Calculated properties

Formula & Symmetry & System & Theory & Result \\
\hline
ordered Ga$_{0.875}$Al$_{0.125}$Sb$_{0.5}$As$_{0.5}$ & Pm & - & r2SCAN+rVV10 & incompressibility 64 GPa \\
PtCu$_7$ & Fm-3m & - & r2SCAN & enthalpy of formation -0.1 eV per atom \\
AcAuSn & F-43m & - & r2SCAN & enthalpy of formation -0.9 eV per atom \\
SrAg$_4$Au & P-6m2 & (10-11) surface & PBEsol & surface energy 1.0 J/m^2 \\